At the transition-state theory on r²SCAN+rVV10 level, the reaction Ge2H6(g) → GeH3* + GeH3* (dissociative adsorption; GeH3 goes to the Ge atom and GeH3 to the Ga atom) at the two atoms of one dimer (bare Ge and bare Ga) on Ge(001)-(2×1):H surface, apart from the reacting sites (periodic surface cell, 2.56 nm²) (remark: this method missed its lab check on barriers) shows a log10 of the gas-surface reaction rate in s⁻¹ per free site at a reactant gas pressure of 1 Torr and 300 °C of -0.3, a log10 of the gas-surface reaction rate in s⁻¹ per free site at a reactant gas pressure of 1 Torr and 400 °C of 0.1, a log10 of the gas-surface reaction rate in s⁻¹ per free site at a reactant gas pressure of 1 Torr and 500 °C of 0.4, a base-10 logarithm of the rate constant (s⁻¹) at 300 °C, with the adsorbed state as the initial state of 6.4, a base-10 logarithm of the rate constant (s⁻¹) at 400 °C, with the adsorbed state as the initial state of 7.4 and a base-10 logarithm of the rate constant (s⁻¹) at 500 °C, with the adsorbed state as the initial state of 8.1.